DFT results

When a neutral H interstitial in CdZn2SSe2 (I-4m2) (30-atom cell, from the pure elements) is calculated with HSE06 hybrid DFT (remark: doubtful: it includes the strain energy of another functional's geometry), the E_form is 2.25 eV.

We ran EAM (force field) on the (001) face of orthorhombic PtPd2Cu (Cmcm) (thickness t = 3.8 Å) and found that its surface energy γ is 1.97 J/m^2.

When the (010) face of monoclinic SnGe2SeTe2 (Cm) (thickness t = 4.2 Å) is calculated with DFT-LDA, the calculated band gap Eg is 0.66 eV.

We ran r2SCAN meta-GGA on cubic VCo3 (Pm-3m) and found that its density of states within about 0.4 eV of the Fermi energy is 0.792 states/eV per atom.

We ran r2SCAN meta-GGA on a neutral Cu-on-Li antisite in LiSr2CuO4 (P4/mmm) (32-atom cell) (remark: doubtful) and found that its total spin magnetic moment of the cell is 0.222 Bohr magnetons and its maximum atom-resolved spin moment is 0.165 Bohr magnetons.

We ran HISS+SOC on the (100) surface of Cd4ZnS4Se (Imm2) (8.1 Å film) and found that its electron affinity is 3.80 eV.

When Au substituting for Ag in MgY2Ag (Fm-3m) (1 in 8) is calculated with BEEF-vdW, the density of states within about 0.4 eV of the Fermi energy is 1.079 states/eV per atom.

We ran HSE06 hybrid DFT on trigonal SrSnF6 (P312) and found that its unit-cell edge length a is 5.558 angstrom and its cell length c is 5.290 angstrom.

When tellurium replacing selenium (Te_{Se}) in monoclinic CuSeO4 (C2/c) (substitution level 1/6) is calculated with r2SCAN+D3(BJ)-ATM, the energy of substitution is -0.19 eV.

When bismuth replacing vanadium (Bi_{V}) in trigonal VSi2 (P3212) (substitution level 1/9) is calculated with DFT (PBEsol), the energy of substitution is 6.96 eV.

We ran r2SCAN meta-GGA on a neutral strontium monovacancy (V_{Sr}) (next to 4 Pd, 6 Sr and 3 Zn) in orthorhombic Sr4PdZn3 (Pmm2) (32-atom host supercell) and found that its density of states within about 0.4 eV of the Fermi energy is 0.643 states/eV per atom.

We ran vdW-DF-cx on the (10-10) face of rhombohedral Hf2Te3 (R-3) (thickness t = 7.9 Å) and found that its work function is 4.38 eV.